HSE03 run on FeRh2Sn(100) surface in I4/mmm, no. 139, 4.1 Å film finished: calculated band gap = 0.00 eV
GGA-PBEsol run on Ba2Si (dibarium silicide) in Pnma, no. 62 finished: calculated band gap = 0.00 eV
HISS run on Ti2RuNiSb2 in I-42d, no. 122 finished: calculated band gap = 0.79 eV
GW (G0W0@r2SCAN) run on Sc3Ag3TeSe5 in P31m, no. 157 finished: calculated band gap = 1.57 eV